At the r2SCAN level, ScMgIrPt (P4mm) shows a lightness (L*) of 83, a redness (a*) of 0.00, a b* coordinate in CIELAB colour space of 13 and a CIE 1976 a,b chroma of 13.
At the r2SCAN level, half-Heusler CoMnTe shows a lightness (L*) of 72, a redness (a*) of -3, a b* coordinate in CIELAB colour space of -4 and a CIE 1976 a,b chroma of 5.
According to r2SCAN, Sr₂Pt₃SnGe₄ (P-4m2) has a lightness (L*) of 78, a redness (a*) of -2, a b* coordinate in CIELAB colour space of 8 and a CIE 1976 a,b chroma of 8.
At the r2SCAN level, TiFe₂B₄ (Immm) shows a lightness (L*) of 78, a redness (a*) of -2, a b* coordinate in CIELAB colour space of 6 and a CIE 1976 a,b chroma of 7.
At the r2SCAN level, Pd₃Au₂Sn₂ (C2/m) shows a lightness (L*) of 79, a redness (a*) of 3, a b* coordinate in CIELAB colour space of 1 and a CIE 1976 a,b chroma of 3.
At the r2SCAN level, YB12 (Fm-3m) shows a lightness (L*) of 64, a redness (a*) of -2, a b* coordinate in CIELAB colour space of -5 and a CIE 1976 a,b chroma of 5.
At the r2SCAN level, MgZr6Bi2 (P-62m) shows a lightness (L*) of 76, a redness (a*) of 2, a b* coordinate in CIELAB colour space of 5 and a CIE 1976 a,b chroma of 6.
According to r2SCAN, La2Pd5Au12 (R-3m) has a lightness (L*) of 79, a redness (a*) of -1, a b* coordinate in CIELAB colour space of 2 and a CIE 1976 a,b chroma of 2.
According to r2SCAN, YCo₂P₂ (P-3m1) has a lightness (L*) of 77, a redness (a*) of -3, a b* coordinate in CIELAB colour space of 10 and a CIE 1976 a,b chroma of 11.
According to r2SCAN, Ba₂Ag₅In₅ (Pmmm) has a lightness (L*) of 85, a redness (a*) of -2, a b* coordinate in CIELAB colour space of 4 and a CIE 1976 a,b chroma of 5.
According to r2SCAN, LaGaAl₃ (I4mm) has a lightness (L*) of 81, a redness (a*) of 3, a b* coordinate in CIELAB colour space of 0.00 and a CIE 1976 a,b chroma of 3.
At the r2SCAN level, AgCu₂GeS₄ (I-42m) shows a lightness (L*) of 51, a redness (a*) of -10, a b* coordinate in CIELAB colour space of -3 and a CIE 1976 a,b chroma of 11.
At the r2SCAN level, Ir2SnSb (Pmc21) shows a lightness (L*) of 76, a redness (a*) of 0.00, a b* coordinate in CIELAB colour space of 5 and a CIE 1976 a,b chroma of 5.
At the r2SCAN level, MgIn4 (I4/m) shows a lightness (L*) of 96, a redness (a*) of 0.00, a b* coordinate in CIELAB colour space of 0.00 and a CIE 1976 a,b chroma of 0.00.
At the r2SCAN level, CaYPd₂ (P4/mmm) shows a lightness (L*) of 81, a redness (a*) of 3, a b* coordinate in CIELAB colour space of 20 and a CIE 1976 a,b chroma of 20.
At the r2SCAN level, CaSc₃In₄ (R-3m) shows a lightness (L*) of 79, a redness (a*) of -2, a b* coordinate in CIELAB colour space of -1 and a CIE 1976 a,b chroma of 2.
According to r2SCAN, Ca₅AgGa₂ (I4/mcm) has a lightness (L*) of 86, a redness (a*) of -3, a b* coordinate in CIELAB colour space of 2 and a CIE 1976 a,b chroma of 4.
According to r2SCAN, Ba₂NiAu (Amm2) has a lightness (L*) of 78, a redness (a*) of -1, a b* coordinate in CIELAB colour space of -3 and a CIE 1976 a,b chroma of 3.
According to r2SCAN, CaZn₅Ga₇ (Imm2) has a lightness (L*) of 92, a redness (a*) of 1, a b* coordinate in CIELAB colour space of -1 and a CIE 1976 a,b chroma of 2.
At the r2SCAN level, NbPt₈Zn₂ (C2/m) shows a lightness (L*) of 82, a redness (a*) of 0.00, a b* coordinate in CIELAB colour space of -1 and a CIE 1976 a,b chroma of 1.
At the r2SCAN level, CrMn₆P₄ (P-6m2) shows a lightness (L*) of 76, a redness (a*) of 0.00, a b* coordinate in CIELAB colour space of 1 and a CIE 1976 a,b chroma of 1.
At the r2SCAN level, Lu₂Ni₃Si₅ (Ibam) shows a lightness (L*) of 75, a redness (a*) of 1, a b* coordinate in CIELAB colour space of 0.00 and a CIE 1976 a,b chroma of 1.
According to r2SCAN, HfNb₆Sn₆ (P6/mmm) has a lightness (L*) of 77, a redness (a*) of 2, a b* coordinate in CIELAB colour space of 4 and a CIE 1976 a,b chroma of 4.
According to r2SCAN, HfNbMo₂ (P4/mmm) has a lightness (L*) of 77, a redness (a*) of 3, a b* coordinate in CIELAB colour space of 3 and a CIE 1976 a,b chroma of 4.